Formula; Symmetry; Case; Method; Result
MoPt5; -; (010) film, about 12 Å thick, with Au for the outermost Pt; r2SCAN; theoretical electronic band gap 0.00 eV
Pb4Cd2Se5Te (10-10); P-3m1, #164; 7.4 Å film; PET-OMAD-S (machine-learned potential); specific surface energy 0.43 J m⁻²